I-43m Pd16S7(110) on P42/mnm NiF2(100)
functional: r2SCAN+rVV10
shortest film–substrate distance: 2.40 angstrom
interfacial dipole shift: -1.33 eV

film of Sr (0001) [P6<sub>3</sub>/mmc] on Si (111) [Fd-3m]
functional: r2SCAN+rVV10 with HSE06 band edges
remark: this method failed a lab check: a barrier's change between two metals on one substrate
n-type barrier height: 0.53 eV
p-type barrier height: 0.59 eV

Ti<sub>2</sub>AlN (0001) [P6<sub>3</sub>/mmc] deposited on InP (110) [F-43m]
functional: r2SCAN+rVV10
remark: this method failed a lab check: work of separation
work of separation: 3.02 J m⁻²

Pbam Bi2Al4O9(010) on Pnma GeSe(001)
functional: r2SCAN+rVV10
work of separation: 0.27 J m⁻²
shortest film–substrate distance: 2.05 angstrom
interfacial dipole shift: -1.25 eV

FePt on c-BN (110)
functional: r2SCAN with HSE06 band edges
remark: this method failed its lab check
n-type barrier height: 3.00 eV
p-type barrier height: 2.79 eV

YVO<sub>4</sub> (100) [I4<sub>1</sub>/amd] covered by CdCN<sub>2</sub> (11-20) [R-3m]
functional: r2SCAN+rVV10 with HSE06 band edges
VBO (CdCN<sub>2</sub> − YVO<sub>4</sub>): 2.15 eV
CBO (CdCN<sub>2</sub> − YVO<sub>4</sub>): 1.29 eV

crystalline Zr<sub>3</sub>W/amorphous HfO<sub>2</sub> stack, with 4.5 O/nm² at the interface
functional: r2SCAN with HSE06 band edges
remark: a learned potential made the glass; doubtful
p-type barrier height: 4.419 eV

NbIr3 on ZnS(110)
functional: r2SCAN with HSE06 band edges
remark: this method failed its lab check
n-type barrier height: 1.43 eV
p-type barrier height: 1.93 eV

Sr<sub>x</sub>Pb<sub>1−x</sub>TiO<sub>3</sub> (x = 0.5)/PbSnO<sub>3</sub> heterostructure, coherently strained to (001)-oriented KTaO<sub>3</sub>
functional: a dielectric-dependent hybrid with spin–orbit coupling
remark: this method failed a lab check: barrier for electrons
CBO (PbSnO<sub>3</sub> − Sr<sub>0.5</sub>Pb<sub>0.5</sub>TiO<sub>3</sub>): 0.098 eV

Ca (111)/N-terminated antiperovskite-type Ti<sub>3</sub>AlN (111)
functional: r2SCAN+rVV10
work of separation: 2.19 J m⁻²
work of adhesion (capped at twice the metal surface energy): 1.12 J m⁻²
θ<sub>c</sub>: 0 deg
interfacial separation: 1.71 angstrom

Fd-3m C(100) on Fddd RuGa2(010)
functional: r2SCAN+rVV10 with HSE06 band edges
VBO (C − RuGa<sub>2</sub>): -0.75 eV
CBO (C − RuGa<sub>2</sub>): 3.97 eV

NbN (100)/1L-Sb<sub>2</sub>Te<sub>3</sub> junction
functional: r2SCAN+rVV10 with HSE06 band edges
remark: this method failed a lab check: a barrier's change between two contacts, against spectra
n-type barrier height: -0.432 eV
p-type barrier height: 1.166 eV

F-43m InP(110) on R-3c IrF3(10-14)
functional: r2SCAN+rVV10
work of separation: 2.09 J m⁻²
shortest film–substrate distance: 2.20 angstrom
interfacial dipole shift: -1.95 eV

monolayer MoS<sub>2</sub> stacked on monolayer GaS
functional: r2SCAN+rVV10
binding energy per unit area: 14.99 meV/Å^2
interlayer spacing: 3.473 angstrom
dipole-induced potential step at the interface: 0.058 eV

LaZn<sub>5</sub> on GaAs (001)
functional: r2SCAN
specific interfacial energy: 0.05 J m⁻²

Bi (0001)/W-terminated CuAl2-type W<sub>2</sub>B (001)
functional: r2SCAN+rVV10
work of separation: 2.47 J m⁻²
work of adhesion (capped at twice the metal surface energy): 0.62 J m⁻²
θ<sub>c</sub>: 0 deg
interfacial separation: 2.06 angstrom

TiN (001)/W5Si3-type W<sub>5</sub>Si<sub>3</sub> (101)
functional: r2SCAN+rVV10
work of separation: 2.40 J m⁻²
work of adhesion (capped at twice the metal surface energy): 2.40 J m⁻²
θ<sub>c</sub>: 70 deg
interfacial separation: 1.86 angstrom

CdS (10-10) [P6<sub>3</sub>mc] deposited on InGaO<sub>3</sub> (10-10) [P6<sub>3</sub>/mmc]
functional: r2SCAN+rVV10
work of separation: 0.75 J m⁻²
shortest film–substrate distance: 2.25 angstrom
interfacial dipole shift: 0.39 eV

HfO<sub>2</sub> (110) [Fm-3m] deposited on SnS (100) [Pnma]
functional: r2SCAN+rVV10
work of separation: 0.71 J m⁻²
shortest film–substrate distance: 2.32 angstrom
interfacial dipole shift: -0.40 eV

Ir<sub>2</sub>P on GaN (000-1)
functional: r2SCAN
specific interfacial energy: 1.42 J m⁻²

Os (0001)/M′-fergusonite-type YTaO<sub>4</sub> (010)
functional: r2SCAN+rVV10 with HSE06 band edges
n-type barrier height: 1.44 eV

Pca21 HfO2(100) on Im-3m Ta(100)
functional: r2SCAN+rVV10
remark: this method missed its lab check
optical dielectric constant of the film along the surface normal: 4.63

LaGe on InP (110)
functional: r2SCAN with HSE06 band edges
remark: this method failed its lab check
n-type barrier height: 0.19 eV
p-type barrier height: 1.15 eV

largely disordered PbRu/amorphous ZrO<sub>2</sub> stack, with 2 O/nm² at the interface
functional: r2SCAN
remark: a learned potential made the glass; this method failed its lab check
Φ<sub>m</sub>,eff: 4.570 eV

HgI<sub>2</sub> (001) [P4<sub>2</sub>/nmc] deposited on InI (010) [Cmcm]
functional: r2SCAN+rVV10
work of separation: 0.21 J m⁻²
shortest film–substrate distance: 3.50 angstrom
interfacial dipole shift: 0.05 eV

amorphous Si<sub>0.8</sub>Al<sub>0.2</sub>N<sub>1.27</sub> in contact with 4H-SiC
functional: r2SCAN
remark: a learned potential made the glass
gate dielectric density: 2.763 g cm⁻³
high-frequency dielectric constant of the insulator: 3.829

β-Al0.75Ga1.25O3/β-Al1.25Ga0.75O3 on β-Al0.75Ga1.25O3(−201)
functional: a dielectric-dependent hybrid with spin–orbit coupling
remark: this method failed a lab check: barrier for holes
VBO (β-Al<sub>0.75</sub>Ga<sub>1.25</sub>O<sub>3</sub> − β-Al<sub>1.25</sub>Ga<sub>0.75</sub>O<sub>3</sub>): 0.155 eV

Zn<sub>2</sub>PN<sub>3</sub> (100) [Cmc2<sub>1</sub>] deposited on HfZrO<sub>4</sub> (10-2) [P2<sub>1</sub>] [ferroelectric hafnia (210)]
functional: r2SCAN+rVV10
work of separation: 1.68 J m⁻²
shortest film–substrate distance: 1.94 angstrom
interfacial dipole shift: 0.29 eV

Sr<sub>3</sub>SiO<sub>5</sub> (110) [P4/ncc] deposited on MgPdF<sub>6</sub> (01-12) [R-3]
functional: r2SCAN+rVV10
work of separation: 1.20 J m⁻²
shortest film–substrate distance: 2.03 angstrom
interfacial dipole shift: -4.25 eV

Nb<sub>3</sub>Cu/amorphous Al<sub>2</sub>O<sub>3</sub> stack
functional: r2SCAN
remark: a learned potential made the glass; this method failed a lab check: effective work function on HfO₂
Φ<sub>m</sub>,eff: 3.888 eV

PrOI (001) [P4/nmm] covered by Ga<sub>2</sub>AsP (100) [P-4m2] [zincblende (110)]
functional: r2SCAN+rVV10 with HSE06 band edges
remark: 4f levels left out
VBO (Ga<sub>2</sub>AsP − PrOI): 1.43 eV
CBO (Ga<sub>2</sub>AsP − PrOI): -1.13 eV

β-(Al<sub>x</sub>Ga<sub>1−x</sub>)<sub>2</sub>O<sub>3</sub> (x = 0.625)/β-(Al<sub>x</sub>Ga<sub>1−x</sub>)<sub>2</sub>O<sub>3</sub> (x = 0.25) heterostructure, coherently strained to (−201)-oriented β-Al<sub>1.25</sub>Ga<sub>0.75</sub>O<sub>3</sub>
functional: a dielectric-dependent hybrid with spin–orbit coupling
CBO (β-Al<sub>0.5</sub>Ga<sub>1.5</sub>O<sub>3</sub> − β-Al<sub>1.25</sub>Ga<sub>0.75</sub>O<sub>3</sub>): -0.748 eV
calculated band gap E<sub>g</sub> of β-Al<sub>1.25</sub>Ga<sub>0.75</sub>O<sub>3</sub>: 6.704 eV
calculated band gap E<sub>g</sub> of β-Al<sub>0.5</sub>Ga<sub>1.5</sub>O<sub>3</sub>: 5.701 eV